Calculated properties

According to HSE, Y(Hf) in hafnium oxide (HfO₂) (Pca2₁) (charge +1, spin 1, about C1 symmetry, nucleus: Y with 7 O at 2.14 to 2.41 Å, part of the defect, 4.63 Å from the atom with the most spin) (remark: a lower, rearranged state exists; the defect's images may have set the spin's place; the electron may be partly the host's own) has a site spin magnetisation (Voronoi-cell integration) of 0.003 electrons, a site-projected net spin of p character (PAW sphere) of 0.007 electrons and a f-orbital spin population in the atom's PAW sphere of 0.002 electrons.
At the HSE level, Coᵢ in alpha-Al₂O₃ (R-3c) (charge 0, spin 1/2, about C1 symmetry, nucleus: O with 4 Al at 1.82 to 2.22 Å and 1 Co at 1.97 Å, 1.97 Å from the atom with the most spin) (remark: this charge is never the stable one) shows a ¹⁷O A-tensor eigenvalue of smallest magnitude of 1.31 MHz, a principal component of A(¹⁷O) with the second-largest magnitude of 6.28 MHz, a ¹⁷O principal hyperfine coupling constant (largest in magnitude) of -9.58 MHz and a core spin-polarisation contribution to A_iso(¹⁷O) of 0.88 MHz.
According to r²SCAN, an unsupported 0.73-nm-thick nanosheet with (100) faces, made of PtAl intermetallic (P2₁3) (6 atomic layers, Al/Pt termination on both surfaces, each cut 0.92 Å above the next Al/Pt layer, ordered Cl adlayer on the top surface at 4.2 atoms/nm², T = 300 K, transport along the higher-conductance in-plane <100> direction) (remark: not checked against measurements) has a width-normalized ballistic conductance of 3.58 G₀/nm, a conductance per unit cross-section in the ballistic limit of 0.379 ×10¹⁵ S/m², a ballistic conductance per unit area normalised by its bulk value of 1.87, a relative conductivity σ/σ_bulk (constant-τ approximation, same τ for both) of 1.71 and a fraction of the adsorbate-free film's ballistic conductance along the same lattice direction of 0.814.
According to TASK on r2SCAN geometries, β-Ga₂O₃ (C2/m) with 4.17% Te occupancy of the Ga sublattice (N_Te = 1.6×10²¹ cm⁻³) (ordered neutral dopants, site CN = 6 (O neighbors), undoped-host lattice (r2SCAN), site sym. m, w/o SOC) (remark: not checked against measurements; another form is close in energy, and other methods may prefer it) has a mean energy of the lowest minority-spin Te p level in the conduction band (above the valence band edge) of 5.07 eV, a bottom of the lowest minority-spin Te p level in the conduction band (above the valence band edge) of 4.81 eV, a top of the lowest minority-spin Te p level in the conduction band (above the valence band edge) of 5.28 eV, a filling of the lowest minority-spin Te p level in the conduction band of 0.0 % and a share on Te of the lowest minority-spin Te p level in the conduction band of 47 %.
According to HSE06-D3(BJ)//r2SCAN+rVV10, the reaction Sc(OCH3)2* + F* → Sc vacancy + ScF(OCH3)2(g) at a top Sc atom (originally bonded to 6 F) on six-coordinated surface site of ScF₃(100) (surface area of 1.62 nm² per cell) (remark: not checked against measurements; includes a rearrangement of the surface; the vacancy's form may be peculiar to r2SCAN+rVV10) has an energy change on desorption of the etch product of 5.16 eV.
According to PBEsol + defect scattering theory, the rearranged defect that replaces one Al with Cl in AuAl intermetallic (P2₁/m) (cell_angle_beta 92) (remark: not checked against measurements; less reliable, as a host atom has left its site; another form has nearly the same energy) has an isotropic average of the dilute-limit defect resistivity per at.% of 29.9 μΩ cm per at.%.
At the LC-ωPBE-D3(BJ)/SMD//B3LYP-D4 level, the aqueous oxidation of the Si-Si bond of Si(OH)3-SiH2SiH3 (a cluster model of silicon) by HO2⁻ (3 further explicit waters, etchant at 1 mol/L, multistep oxidation) (remark: this method missed its lab check; the change with temperature is unreliable) shows a log10 of the Eyring rate constant per bond (s⁻¹) at 80 °C and 1 M etchant of 3.3.
According to HSE06 (partly with r2SCAN force constants) + T-matrix and Boltzmann transport, Mg(Zn) in zinc blende ZnTe (neutral defects at 1e20 cm⁻³) (remark: the same calculation in r2SCAN missed its lab check; the change in the bonds probably reaches beyond the atoms calculated) has a lattice thermal conductivity at 300 K with defect scattering from the mass difference only of 17.0 W/mK and a lattice thermal conductivity κ_L at 300 K including only the force-constant perturbation of the defect of 16.4 W/mK.
At the GGA-PBEsol level, the band of the skeletal bend at N bonded to two C and Hf (mixed with the rock of CH3 bonded to C; the highest in wavenumber of 3 such; one mode per cell) at the reacting site after the step O-H* + Hf(NEt2)4 → O-Hf(NEt2)3* + HNEt2 on hydroxylated α-cristobalite SiO₂(101) (single silanols, 4.9 OH/nm²) (in-plane cell area of 1.6 nm²) (remark: such values missed their lab check in r2SCAN+rVV10; the product may have lower forms) shows a harmonic frequency of 552 cm⁻¹.
At the HSE06 on r2SCAN+rVV10 geometries level, monolayer SiSe in the SnS structure (structure relaxed starting from a polar configuration) (remark: not checked against measurements; another form is lower than the polar one) shows a calculated bandgap of 1.9 eV.
At the r²SCAN level, a vacancy of Te next to interstitial H in zinc-blende CdTe (F-43m) (in its lowest form at each charge) (remark: not checked against measurements) shows a relaxation volume (charge state -1, electron reservoir at the VBM) of -42.2 Å³, a relaxation volume for q = -1, E_F at the CBM of -54.9 Å³, a lowest (most negative or least positive) strain derivative of the formation energy among defect orientations, (001) biaxial tension, charge state -1, Fermi level at the valence band maximum of 26 meV/%, a largest (most positive) strain derivative of the formation energy among defect orientations, (001) biaxial tension, charge state -1, Fermi level at the valence band maximum of 156 meV/%, a lowest slope of formation energy vs. tensile strain among defect orientations, uniaxial stress along [110], charge -1, Fermi level at the valence band maximum of 13 meV/% and a max ∂E_form/∂ε for [110] uniaxial stress, tension positive, maximum taken over orientations, charge state q = -1, ε_F = VBM of 80 meV/%.
At the DD-PBE0 on HSE06 geometries level, Tc at the Ga position in gallium nitride GaN (charge +2, spin 1, about C3v symmetry, nucleus: Tc with 4 N at 1.90 to 1.92 Å, part of the defect and with the most spin) (remark: not checked against measurements) shows an e²qQ/h of ⁹⁹Tc of -3.21 MHz.